First-principles data

formula	symmetry	case	theory	density-of-states mass of the holes by G0W0 [mₑ]
ZnHfN2	P3m1	start: r²SCAN, carriers: holes	G0W0 from r²SCAN, with spin-orbit coupling where it matters, at 300 K	0.68
3C-carborundum	-	start: r²SCAN, carriers: holes	G0W0 from r²SCAN, with spin-orbit coupling where it matters, at 300 K	2.66